crystal	system	theory	remark	result
α-quartz SiO₂	interstitial N, charge -1, atom: O with 1 N at 1.46 Å and 1 Si at 1.83 Å, part of the defect	r²SCAN ΔSCF	such values missed their lab check	ΔE_B(O 1s) relative to the perfect crystal -2.17 eV; initial-state term of ΔE_B(O 1s) (defective minus perfect crystal) -1.57 eV; ΔE_B(O 1s) due to final-state effects (vs. the pristine host) -0.60 eV
monoclinic Ga₂O₃	Rh substituting for Ga, charge 0, on the Ga site with 6 O at 1.94 to 2.07 Å, atom: O with 3 Ga at 1.87 to 2.08 Å and 1 Rh at 2.02 Å, 2.0 Å from the defect	PBEsol ΔSCF on r²SCAN geometries	such values missed their lab check	O 1s BE shift referenced to the same crystallographic site in the pristine host 0.17 eV; O 1s core-level binding energy shift relative to the average over O sites in the perfect crystal 0.28 eV
Ir(111)-(2×2)-O (θ = 1/4, fcc sites)	O atom (bonded to C; O-C 1.20 Å) of intact adsorbed CoCp(CO)2, surface coverage 0.98 nm⁻²	PBEsol ΔSCF on r²SCAN+rVV10 geometries	not checked against measurements; partly dissociated, with a bond stretched by over 18%; at best metastable, as a reacted form is lower; a bond of the surface opens	core-level O 1s binding-energy shift (relative to O bonded to C in gaseous CoCp(CO)2, after adding the adsorbate-free surface's work function) -3.29 eV
bare a-InGaZnO₄	O atom (bonded to C; one of 5 alike) of intact adsorbed dicobalt hexacarbonyl tert-butylacetylene, surface coverage 0.86 nm⁻²	PBEsol ΔSCF on r²SCAN+rVV10 geometries	not checked against measurements; one small patch, and a learned potential made the glass; less sure, as electrons probably drifted into a level that the hole pulls down	core-level O 1s binding-energy shift (relative to O bonded to C in gaseous CCTBA) -0.15 eV